Calculated properties

Formula, System, Functional, Remark, Result
"polar orthorhombic (Pca21) ZrO2 with Ce on 6.25% of the cation sites, with the dopants filling adjacent cation planes in turn, normal to the polar phase's c axis", "stress-free, Zr30Ce2O64 cell", DFT (r2SCAN), not checked against measurements, mean optical permittivity 5.16
SiFN(CH3)2(ads) → N(CH3)2(ads) + SiF(ads) on hexagonal MoSi2(10-11) (Si termination), -, optB88-vdW//rev-vdW-DF2, the same calculation in rev-vdW-DF2 missed its lab check; no saddle was found on the path, energy of the proposed path's top above the adsorbed reactant 0.51 eV
gas-phase dissociative electron attachment e⁻ + Ti(iPr)(OMe)3 → Ti(OMe)3 + iPr⁻, -, ωB97M-V//ωB97X-D3(BJ), not checked against measurements, thermochemical threshold energy at 0 K 2.30 eV
OH-covered a-Ta2O5 with 4.7 OH nm⁻², "reaction O-H* + Ti(NMe2)4 → O-Ti(NMe2)3* + HNMe2 (first ligand exchange), periodic surface cell, 1.27 nm²", r²SCAN+rVV10, one patch of a glass that a learned potential made, length of the new Ti-O bond in the product 1.92 Å
BHF* → BH* + F* on Ir(111), -, RPBE//rev-vdW-DF2, "only an estimate, as no saddle converged", activation barrier from the adsorbed reactant 1.02 eV
perovskite polymorph of KTaO3, "(001)-oriented film under -2% biaxial strain, space group P4mm", DFT (PBEsol), not checked against measurements, "lowest zone-center optical phonon (20-atom cell, no LO-TO splitting) 86 cm-1; highest zone-center optical phonon (20-atom cell, no LO-TO splitting) 972 cm-1"
amorphous Si3N4 with 4.3 NH2 and 4.3 NH per nm², "reaction Ru(tmm)(CO)3 → Ru(tmm)(CO)2* + CO (Ru(tmm)(CO)3 = tricarbonyl(trimethylenemethane)ruthenium) at a full inhibitor layer of HCOOH (bound by HCOOH + NH2* → CHO2* + NH3; 4.3 per nm²), less one molecule per cell,, 1.16 nm² cell", ωB97M-V//r²SCAN+rVV10, not checked against measurements; its edge-sharing tetrahedra may be unusually reactive; one patch of a glass that a learned potential made; the separated products may be too high; the slab has a lower form, reaction energy (from the separated reactants to the separated products) 0.55 eV
wet-etch reaction in which aqueous HF2⁻ breaks the Si-Si bond of silicon modeled as a Si(SiH3)2(OH)-SiH3 cluster, "1 further explicit water, etchant at 1 mol/L, associative path", ωB97M-V/C-PCM//B3LYP-D4, "this method missed its lab check; the change with temperature is unreliable; rough, as its top isn't a saddle; with so few waters the separated reactants lie too high, so the etchant seems too reactive", "log10 of the Eyring rate per bond in s⁻¹ (80 °C, 1 mol/L of etchant) 1.2"
SiCl3CH3 adsorbate on Ni-terminated δ-Ni2Si(100) (lattice axes b < a < c), -, rev-vdW-DF2, this method missed its lab check, "adsorption energy (negative if bound) -1.05 eV; formation energy (against CH4(g), SiH4(g), HCl(g) and H2(g)) -3.43 eV"
"hydroxylated tetragonal SrTiO3(001), SrO-ended, with 3.3 OH that bridge two Sr and 3.3 lattice OH per nm²", surface Ti atom (bonded to 6 O; 3.5 Å below the surface's top heavy atom; one of 4 alike), PBEsol ΔSCF on r²SCAN+rVV10 geometries, "its lab check passed, but had no case like this; the real surface's full reconstruction is left out; the surface is metastable, as it has a lower form; its calibration, in a metal, may not carry over; less sure for a transition metal in a compound", "core-level Ti 2p3/2 binding energy (from the vacuum level, calibrated to one measured line) 459.91 eV"
gas-phase reaction SeF2 + H2O → SeF(OH) + HF, -, ωB97M(2)//PBE0-D3(BJ), not checked against measurements; the barrier from the reactants' complex may be much higher, "activation enthalpy at 298 K (one step, from separated reactants) 109.6 kJ/mol"
the reaction N(CH3)2* → CH3NCH2* + H* on Al-terminated Al3Ti(110), -, rev-vdW-DF2, not checked against measurements, reaction energy (each species adsorbed separately) 0.84 eV
"Si0.5Ge0.5(100)-(2×1), with one F on each dimer atom", "etch step (*Ge)2GeF2 → the surface without it + GeF2(g) (GeF2 leaving; once the site has reacted with 1 F2), 1.22 nm² cell", HSE06-D3(BJ)//r²SCAN+rVV10, not checked against measurements; one random arrangement of the alloy, "reaction energy (to the adsorbed products, before desorption) 1.41 eV"
the gas-phase dissociative electron attachment e⁻ + AsH2Br → AsHBr⁻ + H, -, r²SCAN-D4//ωB97X-D3(BJ), not checked against measurements, thermochemical threshold energy at 0 K 1.35 eV
B3-type Ga0.75Sc0.25N with Al at 33.3% cation-site occupancy, "zero stress, one Ga20Al16Sc12N48 special quasirandom structure (SQS)", r²SCAN+rVV10, not checked against measurements, energy relative to the wurtzite phase 64.7 meV per formula unit
"bare WC(0001), ending in W", "reaction SiMe3(NMe2) → SiC4H12N* + CH3* (SiMe3(NMe2) = (dimethylamino)trimethylsilane), surface cell area 0.88 nm², p = 10 Pa", transition-state theory on r²SCAN+rVV10, "this method missed its lab check on sticking probabilities; a lower, reacted state exists; with estimated vibrations", log10 of the prefactor of the reaction from the adsorbed state in s⁻¹ (250 °C) 10.8; log10 of the rate constant of the reaction from the adsorbed state in s⁻¹ (250 °C) 5.6